DFT results

With PBE+D3(BJ), we obtain for I$_\text{Se}$ (next to 3 Hf) in HfSnSe$_{4}$ (space group P$\bar{3}$m1) (substituted fraction x = 1/16) (remark: doubtful) a total spin moment m$_{s}$ of the cell of 0.327 μB and a maximum local spin moment of 0.047 μB. Calculations on Ga$_{3}$Al$_{3}$N$_{5}$As (space group Cm) with r²SCAN yield a near-Fermi-level density of states (DOS, window half-width ≈ 0.4 eV) of 0.038 states/eV per atom. With GGA-PBEsol, we obtain for B2 ScRu (space group Pm-3m) a near-Fermi-level density of states (DOS, window half-width ≈ 0.4 eV) of 0.855 states/eV per atom. Calculations on Mo$_\text{W}$[0] in NbW$_{2}$MoSe$_{8}$ (space group P$\bar{6}$m2) (36-atom supercell, elemental reference states) with rev-vdW-DF2 yield a formation energy E$_{f}$ of -0.41 eV. Calculations on Remeika phase Ca$_{3}$Rh$_{4}$Sn$_{13}$ with TPSS yield a near-Fermi-level density of states (DOS, window half-width ≈ 0.4 eV) of 0.407 states/eV per atom. Calculations on the (110) surface of RbInS2 (space group I-42d) (5.2 Å film) with vdW-DF-C09 yield a computed min. direct gap of 2.849 eV. With HSE, we obtain for an atomically thin sheet of Mo$_{3}$SeS$_{2}$Te$_{3}$ (remark: doubtful) a CBM depth below vacuum of 3.89 eV. With PW91, we obtain for the (010) surface of Ta2NbN3 (space group Imm2) (4.5 Å film) a computed E$_{g}$ of 0.00 eV. With GGA-PBEsol, we obtain for YRe$_{2}$SiC (space group Cmcm) a cell volume per atom of 15.3 Å³/atom. Calculations on the (10$\bar{1}$0) facet of Pd$_{6}$Ge$_{2}$Si (space group P$\bar{6}$2m) (17.4 Å slab) with DFT-LDA yield a work function φ of 4.99 eV. Calculations on YIn2AlO6 (space group R3) with SevenNet-0 (machine-learned potential) yield an enthalpy of formation of -2.38 eV atom⁻¹. Experimentally, SnTe (Fm-3m) has an electron affinity of 4.2 eV (8e+20 carriers per cm³, from Al-Al2O3-SnTe junction, tunnelling). With GGA-PBEsol, we obtain for an atomically thin sheet of tin telluride (space group R$\bar{3}$m) (1L) a CBM depth below vacuum of 4.02 eV. Calculations on ScLaBiFeO$_{6}$ (space group R3) with GGA-PBEsol (remark: not the ground state) yield a lattice parameter a of 5.652 Å and a c-axis lattice parameter of 13.83 Å. With PBE0@PBE, we obtain for an atomically thin sheet of HfZr$_{3}$Se$_{8}$ (space group P$\bar{3}$m1) (3 layers thick) a CBM depth below vacuum of 4.55 eV. Calculations on the (11$\bar{2}$0) facet of Ga$_{2}$PBi (space group R3m) (8.4 Å slab) with MACE-MPA-0 (machine-learned potential) yield a surface energy σ of 0.33 J/m^2. Calculations on the (111) surface of TaAg3 (space group Pm-3m) (7.2 Å film) with GGA-PBE yield a near-Fermi-level density of states (DOS, window half-width ≈ 0.2 eV) of 1.840 states/eV per atom. With MACE-MPA-0+D3(BJ) (machine-learned potential), we obtain for W$_{2}$Se$_{3}$S (space group Cm) a cell volume per atom of 19.8 Å³/atom. Calculations on Vac$_\text{N}$[0] (site 4 of 4) in Hf$_{5}$ZrN$_{6}$ (space group P2/m) (24-atom supercell, elemental reference states) with DFT-LDA (remark: doubtful: it includes the strain energy of another functional's geometry) yield a formation energy E$_{f}$ of 4.45 eV. Calculations on the (10$\bar{1}$0) facet of Al$_{2}$NP (space group R$\bar{3}$m) (4.6 Å slab) with GGA-PBE yield an avg. NN distance r$_{NN}$ of 2.006 Å, a slab thickness between the outermost nuclei of 7.422 Å and a minimum distance between any two atoms of 1.809 Å. Calculations on Cd$_{2}$ZnS$_{3}$ (space group C2) with PET-MAD-S 1.6+D3(BJ) (machine-learned potential) yield a cell volume per atom of 22.9 Å³/atom. With optB88-vdW, we obtain for the (001) facet of FeNi$_{2}$ (space group P2/m) (18.1 Å slab) a net spin moment of 1.32 Bohr magnetons per atom. Calculations on the (11$\bar{2}$0) facet of hexagonal iron selenide (space group P6$_{3}$/mmc) (3.8 Å slab) with GGA-PBE yield a near-Fermi-level density of states (DOS, window half-width ≈ 0.4 eV) of 1.337 states/eV per atom, a spin polarisation in the vicinity of the Fermi level of -32.13 % and a maximum local spin moment of 3.125 μB. Experimentally, bulk Sb2Te3 (rhombohedral, R-3m) has a band gap of 0.3 eV. Calculations on the (010) facet of antimony telluride (space group Immm) (12.5 Å slab) with GGA-PBEsol yield a computed E$_{g}$ of 0.00 eV. Calculations on the (111) facet of Sr$_{2}$CoH$_{6}$ (space group Fm$\bar{3}$m) (12.9 Å slab) with DFT-LDA yield a near-Fermi-level density of states (DOS, window half-width ≈ 0.2 eV) of 0.178 states/eV per atom.